DFT results

compound & symmetry & system & functional & remark & result \\
\hline
SiC & P3m1, no. 156 & silicon vacancy, 1b site (1/3, 2/3, 0.2) & r2SCAN with HSE06 band edges & - & free-to-bound emission linewidth at 300 K (hole capture in charge state +1) 0.40 eV \\
Hf2PSe2 & R-3m, no. 166 & - & r2SCAN+rVV10 & - & exfoliation energy (E_exf) 22.0 meV/Å²; exfoliation energy E_exf 52 meV/atom; monolayer density of states at the Fermi level 0.24 per eV per atom; Φ_monolayer 5.25 eV; layer thickness z_max − z_min from atomic coordinates 6.19 Å \\
SrSc2F8 & C2/m, no. 12 & hafnium on the scandium site & r2SCAN with HSE06 band edges & further charges may be stable; Its formation energy is below zero at every Fermi level, so either the crystal takes up this defect in bulk, or a competing phase that would limit it isn't listed & donor level (0/+) above Ev 6.49 eV; donor level (0/+) below Ec 1.62 eV \\
Nb0.375Zr0.625O2 & P21/c, no. 14 & random alloy & r²SCAN & - & average Zr–O bond length 2.16 Å; average Nb–O bond length 2.12 Å \\
SrMgB2O5 & P21/c & Mg on Sr's site & DD-RSH-CAM & - & double donor level (+/2+) above Ev 1.72 eV; double donor level (+/2+) below Ec 7.27 eV; donor level (0/+) above Ev 2.45 eV; donor level (0/+) below Ec 6.54 eV; transition level (2-/0) above Ev 7.55 eV; transition level (2-/0) below Ec 1.44 eV \\
BiSbBr6 & C2, no. 5 & - & r2SCAN+rVV10 & - & mean atomic volume 34.4 Å³/atom \\
SnGeS3 & P21/c, no. 14 & praseodymium on the tin site & r2SCAN+rVV10 with HSE06 band edges & 4f levels left out & transition level (-/+) above Ev 1.16 eV; transition level (-/+) below Ec 1.00 eV \\
chalcopyrite CaGeN2 & - & (100) surface plane, N termination above a half layer of N and Ca2Ge2 & r²SCAN & - & specific surface energy 1.94 J/m² \\
Nb3In0.25Bi0.75 & Pm-3n, no. 223 & random alloy & r²SCAN & - & alloy mixing energy E_mix 4.8 meV/atom; interaction parameter Ω 0.102 eV per shared site; calculated density 10.09 g/cm^3; relative volume deviation from Vegard's law 0.3 % \\
alpha-P3N5 & C2/c, no. 15 & (20-1) surface plane, a half layer of P termination above P and N, from the bulk band edges & HSE06 & - & electron affinity χ 2.02 eV \\
ZnInAlTe4 & I-4, no. 82 & random alloy & r2SCAN+rVV10 & - & heat of formation -0.51 eV per atom \\
Mg4SnSe6 & Cc & Sn on Mg's site, site 4a at 0.13 0.1 0.79 & r2SCAN+rVV10 with HSE06 band edges & further charges may be stable & E_ZPL (electron capture, initial charge +1) 1.63 eV; Franck–Condon shift for electron capture at charge +1 0.51 eV; mean phonon energy ħω for electron capture at q = +1 22 meV; lower bound on the Huang–Rhys factor S for electron capture in charge state +1 22.7; classical electron capture barrier ΔEb (initial charge +1) 0.62 eV; emission maximum assuming radiative electron capture by a center of charge +1 1.12 eV \\
SbO(PO4) & C2/c & (001) surface, ending in half a plane of Sb over O, from the bulk band edges & r²SCAN & - & ionization energy 7.95 eV \\
GaN & - & gallium vacancy paired with fluorine in an interstitial position & r²SCAN & v_Ga–F_i can rearrange into a lower defect & metastable triple acceptor level (3-/2-) above Ev 2.20 eV \\
pectolite (NaCa2Si3O8(OH)) & - & calcium vacancy, atomic position 2i: 0.36, 0.42, 0.15 & r2SCAN with HSE06 band edges & - & double acceptor level (2-/-) above Ev 2.95 eV; double acceptor level (2-/-) below Ec 3.81 eV \\
LaHAt2 & P63/mmc, no. 194 & - & r2SCAN+rVV10 & - & exfoliation energy (E_exf) 15.3 meV/Å²; exfoliation energy E_exf 60 meV/atom; ionization potential of the 2D sheet 6.25 eV; electron affinity of an isolated layer 3.05 eV \\